First-principles data

Formula & System & Method & Remark & Result \\
\hline
gas-phase ligand-exchange reaction W(CH$_{3}$)$_{6}$ + SiH$_{3}$N(CH$_{3}$)$_{2}$ → W(N(CH$_{3}$)$_{2}$)(CH$_{3}$)$_{5}$ + SiH$_{3}$CH$_{3}$ & - & PBE0-D3(BJ)//ωB97X-D3(BJ) & not checked against measurements & enthalpic barrier at 298 K from infinitely separated reactants along the singlet reaction path 144.2 kJ/mol \\
homogeneous gas-phase silylation step WOF$_{4}$ + Si$_{2}$Cl$_{6}$ → WO(SiCl$_{3}$)F$_{3}$ + SiCl$_{3}$F & - & ωB97M-V//ωB97X-D3(BJ) & not checked against measurements & enthalpic barrier at 298 K from infinitely separated reactants along the singlet reaction path 158.0 kJ/mol \\
gas-phase protolysis Ir(CH2CHCHCH2)Cp + CH3OH → Ir(CH2CHCHCH2)(CH3O) + CpH & - & PBE0-D3(BJ)//ωB97X-D3(BJ) & the same calculation in ωB97M-V missed its lab check on activation energies; the saddle lies below the separated products & enthalpic barrier at 298 K from infinitely separated reactants along the singlet reaction path 131.1 kJ/mol \\
gas-phase abstraction from Al(C$_{2}$H$_{5}$)$_{3}$ by NH$_{2}$ to form Al(CH$_{3}$CH)(C$_{2}$H$_{5}$)$_{2}$ and NH$_{3}$ & - & ωB97M-V//ωB97X-D3(BJ) & this method missed its lab check on activation energies; the saddle lies below the separated products & ΔH‡(298 K) relative to separated reactants on the doublet surface -62.8 kJ/mol \\
the gas-phase protolysis Rh(CH2CHCHCH2)Cp + CH3SH → Rh(CH2CHCHCH2)(CH3S) + CpH & - & r2SCAN-D4//ωB97X-D3(BJ) & the same calculation in ωB97M-V missed its lab check on activation energies; the saddle lies below the separated products; part of the path wasn't followed, so the barrier may be higher & enthalpic barrier at 298 K from infinitely separated reactants along the singlet reaction path 61.8 kJ/mol \\
homogeneous gas-phase silylation step MoOF$_{4}$ + SiHCl$_{3}$ → MoO(SiCl$_{3}$)F$_{3}$ + HF & - & CCSD(T)//ωB97X-D3(BJ) (ωB97X-V for some structures) & not checked against measurements; its basis overbinds saddles with such heavy atoms, so the barrier is probably too low & enthalpic barrier at 298 K from infinitely separated reactants along the singlet reaction path 196.6 kJ/mol \\
the gas-phase protolysis Al(C2H5)3 + CH3SH → Al(C2H5)2(CH3S) + C2H6 & - & PBE0-D3(BJ)//ωB97X-D3(BJ) & the same calculation in ωB97M-V missed its lab check on activation energies & enthalpic barrier at 298 K from infinitely separated reactants along the singlet reaction path -13.4 kJ/mol \\
gas-phase reaction Hf(CH3O)(MeCp)2(CH3) + cyclo[OSiH2OSiH2] → Hf(OSiH2OSiH2(cyclo[C(CH3)CHCHCHCH]))(CH3O)(MeCp)(CH3) & second reactant: a molecular model of a siloxane ring of two Si; surface modeled: silica & PBE0-D3(BJ)//ωB97X-D3(BJ) & not checked against measurements & enthalpic barrier at 298 K from infinitely separated reactants along the singlet reaction path 57.9 kJ/mol \\
reaction of Ru(OH)F$_{4}$ with H$_{2}$O to form Ru(OH)$_{2}$F$_{3}$ and HF in the gas phase & - & PBE0-D3(BJ)//ωB97X-D3(BJ) & the same calculation in ωB97M-V missed its lab check on activation energies; spin-contaminated & ΔH‡(298 K) relative to separated reactants on the doublet surface 2.9 kJ/mol \\
reaction of WO$_{2}$(NH$_{2}$)Cl with NH$_{3}$ to form WO$_{2}$(NH$_{2}$)$_{2}$ and HCl in the gas phase & - & CCSD(T)//ωB97X-D3(BJ) & the same calculation in ωB97M-V missed its lab check on activation energies; its basis overbinds saddles with such heavy atoms, so the barrier is probably too low & enthalpic barrier at 298 K from infinitely separated reactants along the singlet reaction path 54.5 kJ/mol \\
gas-phase abstraction Sc(acac)3 + H → Sc(CH3C(O)CHC(CH2)O)(acac)2 + H2 & acac: acetylacetonate & ωB97M-V//ωB97X-D3(BJ) & this method missed its lab check on activation energies & ΔH‡(298 K) relative to separated reactants on the doublet surface 29.3 kJ/mol \\
gas-phase ligand exchange via proton transfer Al(CH$_{3}$)$_{2}$Cl + CH$_{3}$C(O)OH → Al(CH$_{3}$C(O)O)(CH$_{3}$)Cl + CH$_{4}$ & - & r2SCAN-D4//ωB97X-D3(BJ) & the same calculation in ωB97M-V missed its lab check on activation energies & enthalpic barrier at 298 K from infinitely separated reactants along the singlet reaction path -103.6 kJ/mol \\
gas-phase protolysis Pt(MeCp)(CH3)F2 + HF → Pt(MeCp)F3 + CH4 & - & ωB97M-V//ωB97X-D3(BJ) & this method missed its lab check on activation energies & enthalpic barrier at 298 K from infinitely separated reactants along the singlet reaction path 163.6 kJ/mol \\
gas-phase protonolysis CpIn + N$_{2}$H$_{4}$ → In(NH$_{2}$NH) + CpH & - & PW6B95-D3(BJ)//ωB97X-D3(BJ) & the same calculation in ωB97M-V missed its lab check on activation energies; the saddle lies below the separated products & enthalpic barrier at 298 K from infinitely separated reactants along the singlet reaction path 111.6 kJ/mol \\
metathesis reaction BBr(CH$_{3}$)$_{2}$ + Al(CH$_{3}$)$_{3}$ → B(CH$_{3}$)$_{3}$ + Al(CH$_{3}$)$_{2}$Br in the gas phase & - & r2SCAN-D4//ωB97X-D3(BJ) & not checked against measurements & enthalpic barrier at 298 K from infinitely separated reactants along the singlet reaction path -27.0 kJ/mol \\
gas-phase silylation TaH3Cp2 + SiH4 → TaH3(SiH3)Cp + CpH & - & ωB97M-V//ωB97X-D3(BJ) & not checked against measurements; the saddle lies below the separated products & enthalpic barrier at 298 K from infinitely separated reactants along the singlet reaction path 207.4 kJ/mol \\
metathesis reaction SiBr$_{4}$ + AlI$_{3}$ → SiBr$_{3}$I + AlBrI$_{2}$ in the gas phase & - & ωB97M-V//ωB97X-D3(BJ) & not checked against measurements & enthalpic barrier at 298 K from infinitely separated reactants along the singlet reaction path 69.9 kJ/mol \\
the gas-phase protolysis ReCl5 + CH3CH(CH3)OH → Re(CH3CH(CH3)O)Cl4 + HCl & - & r2SCAN-D4//ωB97X-D3(BJ) & the same calculation in ωB97M-V missed its lab check on activation energies; strong spin-orbit coupling is left out & activation enthalpy ΔH‡ at 298 K for the triplet pathway from isolated reactants -25.1 kJ/mol \\
gas-phase abstraction Ni(tmeda)Cl$_{2}$ + NH$_{2}$ → Ni(CH$_{3}$N(CH$_{2}$)CH$_{2}$CH$_{2}$N(CH$_{3}$)CH$_{3}$)Cl$_{2}$ + NH$_{3}$ & tmeda: tetramethylethylenediamine & PW6B95-D3(BJ)//ωB97X-D3(BJ) (ωB97X-V for some structures) & the same calculation in ωB97M-V missed its lab check on activation energies; spin-contaminated & ΔH‡(298 K) relative to separated reactants on the doublet surface 21.1 kJ/mol \\
reaction of SiHCl$_{2}$OH with H$_{2}$O to form SiCl$_{2}$(OH)$_{2}$ and H$_{2}$ in the gas phase & - & PBE0-D3(BJ)//ωB97X-D3(BJ) & the same calculation in ωB97M-V missed its lab check on activation energies & enthalpic barrier at 298 K from infinitely separated reactants along the singlet reaction path 120.8 kJ/mol \\
gas-phase ligand exchange via proton transfer GaF$_{3}$ + CH$_{3}$C(O)OH → Ga(CH$_{3}$C(O)O)F$_{2}$ + HF & - & ωB97M-V//ωB97X-D3(BJ) & this method missed its lab check on activation energies; the saddle lies below the separated products & enthalpic barrier at 298 K from infinitely separated reactants along the singlet reaction path -72.4 kJ/mol \\
Ti(CH$_{3}$CH(CH$_{3}$)O)4 + Si$_{2}$H$_{6}$ → Ti(CH$_{3}$CH(CH$_{3}$)O)3(SiH$_{3}$) + SiH$_{3}$OCH(CH$_{3}$)$_{2}$ (silylation, gas phase) & - & ωB97M-V//ωB97X-D3(BJ) & not checked against measurements & enthalpic barrier at 298 K from infinitely separated reactants along the singlet reaction path 91.7 kJ/mol \\
gas-phase oxygen transfer Ir(Me-amd)(CO) + N2O → IrO(Me-amd)(CO) + N2 & Me-amd: N,N'-dimethylacetamidinate & ωB97M-V//ωB97X-D3(BJ) & this method missed its lab check on activation energies; strong spin-orbit coupling is left out; a far lower saddle may exist & activation enthalpy ΔH‡ at 298 K for the triplet pathway from isolated reactants 42.0 kJ/mol \\
the gas-phase reaction Mo(MeCp)(CO)2(NO) + SiH(OSiH3)3 → MoH(CO)2(NO) + Si(OSiH3)3(cyclo[C(CH3)CHCHCHCH]) & second reactant: a molecular model of a hydride; surface modeled: silica & PW6B95-D3(BJ)//ωB97X-D3(BJ) & not checked against measurements; the saddle lies below the separated products & enthalpic barrier at 298 K from infinitely separated reactants along the singlet reaction path 210.9 kJ/mol \\
gas-phase abstraction from IrH(CO)$_{4}$ by NH$_{2}$ to form Ir(CO)$_{4}$ and NH$_{3}$ & - & ωB97M-V//ωB97X-D3(BJ) & this method missed its lab check on activation energies; strong spin-orbit coupling is left out & ΔH‡(298 K) relative to separated reactants on the doublet surface 1.4 kJ/mol \\
reaction of BHCl$_{2}$ with H$_{2}$ to form BH$_{2}$Cl and HCl in the gas phase & - & ωB97M-V//ωB97X-D3(BJ) & this method missed its lab check on activation energies & enthalpic barrier at 298 K from infinitely separated reactants along the singlet reaction path 142.8 kJ/mol \\
the gas-phase oxidative addition Ru(PhEt) + HF → RuH(PhEt)F & PhEt: ethylbenzene & r2SCAN-D4//ωB97X-D3(BJ) (ωB97X-V for some structures) & the same calculation in ωB97M-V missed its lab check on activation energies & activation enthalpy ΔH‡ at 298 K for the triplet pathway from isolated reactants -8.8 kJ/mol \\